DFT results

tetragonal Ga1 In2 P1 Sb2 (#119), -2% uniaxial strain along [001]
functional: DFT (r2SCAN)
mean transverse strain: 0.681 %

BaLiAgGeSe4 (I-4), +3% uniaxial strain along [001]
functional: DFT-PBEsol
mean transverse strain: -0.755 %

rhombohedral Au1 Pd1 (#166), +1.2% uniaxial strain along [1-100]
functional: DFT-PBE
mean transverse strain: -0.456 %

hexagonal Nb1 Te4 W1 (#187), -2% uniaxial strain along [1-100]
functional: rev-vdW-DF2
mean transverse strain: 0.593 %

NASICON-type CaTi<sub>4</sub>P<sub>6</sub>O<sub>24</sub>, +0.75% uniaxial strain along [0001]
functional: DFT-PBEsol
mean transverse strain: -0.376 %

hexagonal As4 Mo3 Ta1 (#187), +1% uniaxial strain along [0001]
functional: DFT-PBE
mean transverse strain: -0.388 %

trigonal Al1 N2 Sc1 (#156), -1.2% uniaxial strain along [11-20]
functional: DFT-PBEsol
mean transverse strain: 0.456 %

tetragonal Ag2 Ca1 Hf1 Sn4 (#123), -0.5% uniaxial strain along [110]
functional: DFT-PBEsol
mean transverse strain: 0.135 %

trigonal C1 N1 V2 (#164), +1% uniaxial strain along [0001]
functional: DFT-PBEsol
mean transverse strain: -0.276 %

rhombohedral Fe1 Mg1 O3 (#148), -2% uniaxial strain along [0001]
functional: DFT-PBEsol
mean transverse strain: 0.507 %

rhombohedral Al2 In1 N7 Sc4 (#160), +0.75% uniaxial strain along [1-100]
functional: DFT-PBE
mean transverse strain: -0.176 %

monoclinic Lu1 O4 Ta1 (#13), -0.75% uniaxial strain along [100]
functional: DFT-PBE
mean transverse strain: 0.359 %

SnGe2Se2Te (P3m1), +1.5% uniaxial strain along [11-20]
functional: DFT-PBE
mean transverse strain: -0.487 %

sulvanite-type Cu<sub>3</sub>TaSe<sub>4</sub>, -1.5% uniaxial strain along [111]
functional: DFT-PBE
remark: doubtful
mean transverse strain: 0.594 %

tetragonal Co1 Fe2 Ni1 (#123), +1% uniaxial strain along [001]
functional: DFT (LDA)
mean transverse strain: -0.430 %

rhombohedral C5 Hf4 W1 (#166), +1.6% uniaxial strain along [0001]
functional: DFT-PBEsol
mean transverse strain: -0.366 %

hexagonal NbB<sub>2</sub>, +0.5% uniaxial strain along [1-100]
functional: DFT (r2SCAN)
mean transverse strain: -0.110 %

tetragonal Cd1 Co1 O2 (#115), -0.5% uniaxial strain along [110]
functional: DFT-PBEsol
mean transverse strain: 0.238 %

molysite (FeCl<sub>3</sub>), +3% uniaxial strain along [11-20]
functional: rVV10
remark: not the ground state
mean transverse strain: -0.729 %

rhombohedral Co9 Mo1 Ta2 (#166), +0.8% uniaxial strain along [0001]
functional: DFT-PBEsol
mean transverse strain: -0.183 %

trigonal Hf1 Mo1 P2 (#164), +2.4% uniaxial strain along [11-20]
functional: DFT-PBE
mean transverse strain: -0.600 %

trigonal Ga1 In5 P6 (#156), +0.75% uniaxial strain along [0001]
functional: DFT-PBEsol
mean transverse strain: -0.175 %

tetragonal Ba2 O6 Ti1 Zr1 (#123), -0.8% uniaxial strain along [001]
functional: DFT-PBE
mean transverse strain: 0.194 %

trigonal S1 Se1 Zr1 (#156), -1.2% uniaxial strain along [11-20]
functional: PBE+D3(BJ)
mean transverse strain: 0.211 %